{"formula": "CaZn3S3Se", "sg": "No. 156", "xc": "PBEsol", "theoretical minimum direct band gap [eV]": 1.669}
{"formula": "In2Al2P3As", "sg": "No. 38", "xc": "r2SCAN", "theoretical minimum direct band gap [eV]": 1.764}
{"formula": "SbNbC2", "case": "free-standing 2D crystal", "xc": "rev-vdW-DF2", "theoretical minimum direct band gap [eV]": 1.685}
{"formula": "chalcopyrite CuAlS2", "sg": "I-42d", "experiment": "band gap = 3.5 eV (chalcopyrite, 298 K)", "xc": "revPBE+D3(BJ)", "theoretical minimum direct band gap [eV]": 1.585}
{"formula": "In4GaAs2P3", "sg": "No. 119", "xc": "HSE06", "theoretical minimum direct band gap [eV]": 0.822}
{"formula": "Ag3TaSb2O9", "sg": "P-3m1", "case": "on the lattice of Na3TaSb2O9", "xc": "PBE0@PBE", "theoretical minimum direct band gap [eV]": 4.072}
{"formula": "α-cristobalite GeO2", "sg": "No. 92", "experiment": "GeO2 (rutile, P42/mnm): band gap = 4.68 eV", "xc": "HSEsol", "theoretical minimum direct band gap [eV]": 5.061}
{"formula": "ordered Mg0.6Zn0.4S", "sg": "No. 71", "case": "[010] axis strained by -3%, remaining dimensions unchanged", "xc": "HSE06@PBE", "theoretical minimum direct band gap [eV]": 2.239}
{"formula": "Cs2PbSnCl6", "sg": "No. 123", "xc": "r²SCAN+D3(BJ)", "theoretical minimum direct band gap [eV]": 1.667}
{"formula": "Cu6GaAlF12", "sg": "No. 166", "xc": "PBE", "remark": "doubtful: the gap is so narrow that the bands may be crossed or inverted", "theoretical minimum direct band gap [eV]": 0.040}
{"formula": "ordered Sn0.25Ge0.75Se", "sg": "No. 6", "case": "ε_[100] = +2%, uniaxial", "xc": "HSE06@PBE", "theoretical minimum direct band gap [eV]": 1.430}
{"formula": "InBiSeTe2", "sg": "No. 160", "xc": "HSE06", "theoretical minimum direct band gap [eV]": 0.775}